First-principles data

Task: estimate the rev-vdW-DF2 result for Ir(CH2CHCH2)(ads) → Ir(ads) + CH2CHCH2(ads) on Ir(100) (remark: an earlier saddle may be higher).
Answer: r(Ir···C) of the scissile bond in the transition structure 3.24 angstrom, ν_imag of the transition state (magnitude, slab frozen) 89 cm⁻¹, Q_ads^TS (Bader, net) -0.25 e and ΔE_ZPE‡ for the forward reaction -0.04 eV